## antiparallel bilayer of boron phosphide on MoS2 in AbA Ac stacking, stacking order: bottom → top, anions: uppercase, in-plane lattices: strained to match
rev-vdW-DF2 results
remark: not checked against measurements; sensitive to the choice of valence shells
energy relative to AbA Ba stacking: 25.35 meV per unit cell
interlayer distance between facing atomic planes: 3.643 Å

## an antiparallel bilayer of boron phosphide on WS2 in AbA Ac stacking, sites lettered from the bottom, anions in capitals, strained to a common lattice
DFT-LDA results
remark: not checked against measurements
energy relative to AbA Ba stacking: 22.83 meV per unit cell
interlayer distance between facing atomic planes: 3.643 Å
potential step (top vacuum minus bottom vacuum): 97.1 mV